DFT results

PBEsol on HSE06 geometries gives an interstitial Re atom in Si (q = 0, S = 1/2, point group approx. D2) (remark: not a gapped ground state in this method; sensitive to the k-mesh) a total spin-up minus spin-down population of the Re atoms of 0.17 electrons and a total spin-up minus spin-down population of the Si atoms of 0.83 electrons.